Task: estimate the r2SCAN+rVV10 result for a Sr-for-Mg substitution (Sr_Mg) in MgZnSe2 (P-4m2) (an ordered alloy).
Answer: Q_Bader(Sr), q = 0 1.48 e